r2SCAN meta-GGA gives NbFeSn intermetallic (F-43m) a magnitude of the spin contribution to the niobium magnetic moment in the presence of SOC of 0.55 μ_B, a magnitude of the spin contribution to the iron magnetic moment in the presence of SOC of 1.79 μ_B and a net μ_spin (SOC) of 1.00 μB per formula unit.

r2SCAN meta-GGA predicts that CaNi4Ir intermetallic (Cmmm) has a magnitude of the spin contribution to the nickel magnetic moment in the presence of SOC of 0.55 μ_B, a magnitude of the spin contribution to the iridium magnetic moment in the presence of SOC of 0.34 μ_B and a net μ_spin (SOC) of 2.27 μB per formula unit.